Simulation summary

SrSn3 (R-3m) / DFT-r2SCAN / Fermi-level density of states: 0.41 per eV per atom
cubic Ba4YCu3O9 (Pm-3n) / DFT-r2SCAN / Fermi-level density of states: 0.093 per eV per atom
tetragonal ScAgBi2 (P4/nmm) / r2SCAN+rVV10 / Fermi-level density of states: 0.30 per eV per atom
tetragonal Mg4IrPt3 (P4/mmm) / DFT-r2SCAN / Fermi-level density of states: 0.30 per eV per atom
orthorhombic ScCr2C2 (Fddd) / DFT-r2SCAN / Fermi-level density of states: 0.40 per eV per atom
hexagonal Ca3Mg2Au3 (P63/mcm) / DFT-r2SCAN / Fermi-level density of states: 0.56 per eV per atom
YSc2In (I-4m2) / DFT-r2SCAN / Fermi-level density of states: 0.47 per eV per atom
KNaN (C2/m) / r2SCAN+rVV10 / Fermi-level density of states: 0.34 per eV per atom
hexagonal La5B3O13 (P63/m) / DFT-r2SCAN / Fermi-level density of states: 0.51 per eV per atom
monoclinic Ca8CdTl2 (C2/m) / DFT-r2SCAN / Fermi-level density of states: 0.34 per eV per atom
orthorhombic Ti3AlB4 (Pmmm) / DFT-r2SCAN / Fermi-level density of states: 0.35 per eV per atom
monoclinic Ba2CaIr3O12 (C2/m) / DFT-r2SCAN / Fermi-level density of states: 0.21 per eV per atom
Mg3Co2Ga3 (Pnma) / DFT-r2SCAN / Fermi-level density of states: 0.39 per eV per atom
rhombohedral La3Pd2Al7 (R-3m) / DFT-r2SCAN / Fermi-level density of states: 0.44 per eV per atom
PrB6 (Pm-3m) / DFT-r2SCAN / Fermi-level density of states: 0.10 per eV per atom
tetragonal Ca2Pd4GeSi3 (P-4m2) / DFT-r2SCAN / Fermi-level density of states: 0.43 per eV per atom